TASK gives NiPtFe3Mn3 [P4mm, no. 99] a density of states N(E) averaged over approximately E_F ± 0.4 eV of 0.611 states/eV per atom, a spin polarisation in the vicinity of the Fermi level of -57.91 % and a max. atomic spin moment m_s of 3.941 μB.

DFT-r2SCAN gives a neutral Pd vacancy in HfPd4In3 [I4/mmm] (32-atom cell) a density of states N(E) averaged over approximately E_F ± 0.4 eV of 0.315 states/eV per atom.

DFT-r2SCAN predicts that V_Sn⁰ (8-fold site) in Sn5Nb [Pmma, no. 51] (24-atom supercell) has a density of states N(E) averaged over approximately E_F ± 0.4 eV of 0.477 states/eV per atom.

DFT-r2SCAN gives Si substituting for Ge (site 1 of 2) in La8Ge5Bi [I-4] (1 in 10) a density of states N(E) averaged over approximately E_F ± 0.4 eV of 0.596 states/eV per atom.

DFT-r2SCAN predicts that ZrTiVN3 [P3m1] has a density of states N(E) averaged over approximately E_F ± 0.4 eV of 0.551 states/eV per atom.

DFT (LDA) predicts that Al3Ni3Fe2 [Amm2, no. 38] has a density of states N(E) averaged over approximately E_F ± 0.4 eV of 0.747 states/eV per atom, a spin polarisation in the vicinity of the Fermi level of -19.91 % and a max. atomic spin moment m_s of 2.264 μB.

DFT-r2SCAN gives HfPt4Se10 [P-3m1] a density of states N(E) averaged over approximately E_F ± 0.4 eV of 0.165 states/eV per atom.

DFT-r2SCAN predicts that V_S⁰ (site 6 of 10) in MoNbTa3S10 [R3m, no. 160] (45-atom supercell) has a density of states N(E) averaged over approximately E_F ± 0.4 eV of 0.471 states/eV per atom.

HSEsol predicts that In_Sn in TaSnTiSe6 [P3m1, no. 156] (sublattice concentration 1/4) has a density of states N(E) averaged over approximately E_F ± 0.4 eV of 0.264 states/eV per atom.

AM05 predicts that Ti_Ta⁰ in TaTi5Sb2 [P-4m2, no. 115] (32-atom supercell) has a density of states N(E) averaged over approximately E_F ± 0.4 eV of 1.422 states/eV per atom.

DFT-PBEsol predicts that CuNi2Ru2 [P-3m1, no. 164] has a density of states N(E) averaged over approximately E_F ± 0.4 eV of 1.111 states/eV per atom.

DFT-r2SCAN predicts that Vac_Nb⁰ (site 3 of 3) in V2Nb3C2N3 [P3m1, no. 156] (40-atom supercell) has a density of states N(E) averaged over approximately E_F ± 0.4 eV of 0.432 states/eV per atom.

HISS gives Al_Ti⁰ in Al2PdPt2MnTi2 [P-4m2, no. 115] (32-atom supercell) a density of states N(E) averaged over approximately E_F ± 0.4 eV of 0.274 states/eV per atom.

DFT (LDA) gives Sb_Sn (site 2 of 3) in Sn5Pd2Mg4 [P2/m, no. 10] (sublattice concentration 1/15) (remark: doubtful) a density of states N(E) averaged over approximately E_F ± 0.4 eV of 0.411 states/eV per atom.

DFT-r2SCAN predicts that Al_Ni⁰ (next to 8 Al) in Al5CuNi3Ir [P4mm, no. 99] (40-atom supercell) has a density of states N(E) averaged over approximately E_F ± 0.4 eV of 0.271 states/eV per atom.

DFT-r2SCAN predicts that Pb_Al in Al2Ag3La [P6/mmm, no. 191] (sublattice concentration 1/12) has a density of states N(E) averaged over approximately E_F ± 0.4 eV of 0.539 states/eV per atom.